First-principles data

CaAl2Sb2 (space group R-3m, #166), (10-17) surface / r²SCAN+rVV10 / specific surface energy: 0.73 J/m²